First-principles data

monoclinic HfO2 (P21/c), In on Hf's site next to Si on Hf's site / DFT-HSE06 (remark: some electrons of In_Hf–Si_Hf(-3) may be the host's own; some electrons of Si_Hf(-2) may be the host's own) / binding energy (positive if they attract) (Fermi level at the conduction band's bottom) -0.15 eV
gallium(III) nitride (GaN), pair made of a Ga vacancy and Ga-site Mg / DFT-r2SCAN (remark: the host may rearrange around Mg_Ga–v_Ga(0); Mg_Ga–v_Ga can rearrange into a lower defect) / binding energy (positive if they attract) (Mg_Ga(-1) + v_Ga(+1) → Mg_Ga–v_Ga(0)) 0.36 eV